PBEsol gives neutral V<sub>Ga</sub> (next to 2 N) in Ga<sub>4</sub>Al<sub>4</sub>N<sub>5</sub>As<sub>3</sub> (space group Cm) (pure-element reservoirs, 32-atom supercell) a defect formation enthalpy ΔH<sub>f</sub> of 0.47 eV.